Calculated properties

HfCoGe in Pnma, (100) surface, 12.8 Å film
functional: r2SCAN
mean NN distance: 2.440 Å
separation of the film's two opposite outermost atomic planes: 12.63 Å
min. internuclear distance: 2.262 Å

TaNb3C2 in Pmn21, (010) slab, 10.9 Å slab
functional: r2SCAN
mean NN distance: 2.144 Å
separation of the film's two opposite outermost atomic planes: 9.535 Å
min. internuclear distance: 2.086 Å

Ca3Zn2Si4 in C2/m, (001) slab, 16.2 Å slab
functional: r2SCAN
mean NN distance: 2.600 Å
separation of the film's two opposite outermost atomic planes: 14.29 Å
min. internuclear distance: 2.354 Å

Ta5Co in Cmmm, (010) slab, 13.3 Å slab
functional: r2SCAN
mean NN distance: 2.657 Å
separation of the film's two opposite outermost atomic planes: 11.09 Å
min. internuclear distance: 2.514 Å

CdHg4S5 in Cm, (010) slab, 4.2 Å slab
functional: HSE06
mean NN distance: 2.462 Å
separation of the film's two opposite outermost atomic planes: 2.450 Å
min. internuclear distance: 2.460 Å

Sc3Si in Pnma, (110) slab, 8.2 Å slab
functional: r2SCAN
mean NN distance: 2.739 Å
separation of the film's two opposite outermost atomic planes: 7.126 Å
min. internuclear distance: 2.682 Å

HfGe in Cmcm, (110) slab, 10.4 Å slab
functional: r2SCAN
mean NN distance: 2.666 Å
separation of the film's two opposite outermost atomic planes: 8.857 Å
min. internuclear distance: 2.635 Å

LaNiAgSi2 in P4/nmm, (100) slab, 4.2 Å slab
functional: r2SCAN
mean NN distance: 2.436 Å
separation of the film's two opposite outermost atomic planes: 3.028 Å
min. internuclear distance: 2.240 Å

MgPtSn in P-62m, (10-10) surface, 4.3 Å film
functional: r2SCAN
mean NN distance: 2.668 Å
separation of the film's two opposite outermost atomic planes: 3.657 Å
min. internuclear distance: 2.659 Å

Ba2Sr3Au2O8 in Fmm2
functional: HSE06
mean NN distance: 2.210 Å
lattice constant a: 6.695 Å
b: 12.06 Å
unit-cell edge length c: 11.95 Å
mean bond length at the Ba site for 8-fold coordination: 2.768 Å
mean bond length at the Sr site for 8-fold coordination: 2.706 Å

Li2PbF6 in P-31m, (11-20) slab, 10.1 Å slab
functional: PBEsol
mean NN distance: 1.953 Å
separation of the film's two opposite outermost atomic planes: 9.374 Å
min. internuclear distance: 1.709 Å

Y3Rh2Au3 in P-62m, (10-10) surface, 6.2 Å film
functional: r2SCAN
mean NN distance: 2.788 Å
separation of the film's two opposite outermost atomic planes: 4.637 Å
min. internuclear distance: 2.764 Å

YAu2Ga2 in P4/nmm, (100) slab, 4.3 Å slab
functional: r2SCAN
mean NN distance: 2.595 Å
separation of the film's two opposite outermost atomic planes: 3.267 Å
min. internuclear distance: 2.497 Å

CsCu2Cl2I in P21/m, (100) slab, 21.2 Å slab
functional: HSE06
mean NN distance: 2.593 Å
separation of the film's two opposite outermost atomic planes: 20.07 Å
min. internuclear distance: 2.317 Å

HfMnIr2 in Fm-3m, (110) slab, 6.7 Å slab
functional: r2SCAN
mean NN distance: 2.667 Å
separation of the film's two opposite outermost atomic planes: 4.821 Å
min. internuclear distance: 2.612 Å

Ge3Se4 in C2/m, (110) slab, 3.6 Å slab
functional: PBEsol
mean NN distance: 2.515 Å
separation of the film's two opposite outermost atomic planes: 2.346 Å
min. internuclear distance: 2.487 Å

Ti3NbFe2 in P4/mmm, (110) slab, 8.3 Å slab
functional: r2SCAN
mean NN distance: 2.486 Å
separation of the film's two opposite outermost atomic planes: 6.362 Å
min. internuclear distance: 2.330 Å

LaBS3 in P21/m, (100) slab, 10.0 Å slab
functional: HSE06
mean NN distance: 2.017 Å
separation of the film's two opposite outermost atomic planes: 8.495 Å
min. internuclear distance: 1.790 Å

Np2Pt2In in P4/mbm, (100) slab, 3.8 Å slab
functional: PBEsol
mean NN distance: 2.751 Å
separation of the film's two opposite outermost atomic planes: 2.128 Å
min. internuclear distance: 2.742 Å

Y3Sc2AlN6 in C2/m, (010) slab, 9.8 Å slab
functional: r2SCAN
mean NN distance: 2.084 Å
separation of the film's two opposite outermost atomic planes: 8.485 Å
min. internuclear distance: 1.877 Å

CaPd2Sb in Pnma, (001) slab, 9.1 Å slab
functional: r2SCAN
mean NN distance: 2.725 Å
separation of the film's two opposite outermost atomic planes: 8.188 Å
min. internuclear distance: 2.559 Å

AuBiO2, (001) thin film, thickness t ≈ 12 Å (ordered-cell indices), As substitution at the outermost Bi sites
functional: PBEsol
mean NN distance: 1.984 Å
separation of the outermost nuclei along the surface normal: 8.959 Å
distance from a substituted site to the nearest host atom in the film: 1.805 Å

IrNiCu4 in P4/mmm, (110) slab, 9.2 Å slab
functional: r2SCAN
mean NN distance: 2.465 Å
separation of the film's two opposite outermost atomic planes: 7.351 Å
min. internuclear distance: 2.385 Å

Ag2Al in C2/c, (100) slab, 10.6 Å slab
functional: r2SCAN
mean NN distance: 2.702 Å
separation of the film's two opposite outermost atomic planes: 9.322 Å
min. internuclear distance: 2.663 Å